[DFT-r2SCAN] amorphous InGaZnO4, O atom (bonded to 1 In, 1 Ga and 2 Zn; 2.75 Å from the defect) at an O vacancy (charge +2; the missing O was bonded to 2 In and 2 Zn; nearest metals Zn at 2.0 Å, In at 2.2 Å, In at 2.5 Å, Zn at 2.6 Å and Ga at 3.1 Å) (remark: such values missed their lab check; a learned potential made the glass; includes a lasting rearrangement of the glass): C_Q (e²qQ/h) of ¹⁷O = -2.85 MHz, electric field gradient asymmetry parameter = 0.65